First-principles data

Compound	Space group	Case	Theory	Lowest optical-branch frequency at the BZ center (negative for an imaginary mode) [cm⁻¹]
CdHgS2	P3m1	-3.6% (10-10) biaxial strain, out-of-plane dimension fixed	Stillinger-Weber (force field)	75.30